DFT results

Crystal	Symmetry	Case	Functional	Result
Mo₂WB₆	R3̄m	-	r²SCAN	lattice parameter along the a axis 5.270 Å; unit cell dimension c 9.852 Å; ρ_calc 9.262 g cm⁻³; mean nearest-neighbour (NN) spacing 1.924 Å
AgHSe	Aem2	+1% biaxial strain parallel to (100)	r2SCAN+D3(BJ)	lattice parameter along the a axis 6.707 Å; unit-cell parameter b 6.010 Å; unit cell dimension c 6.018 Å; ρ_calc 5.143 g cm⁻³; mean nearest-neighbour (NN) spacing 1.817 Å; shortest H–neighbor distance in the first coordination shell 1.471 Å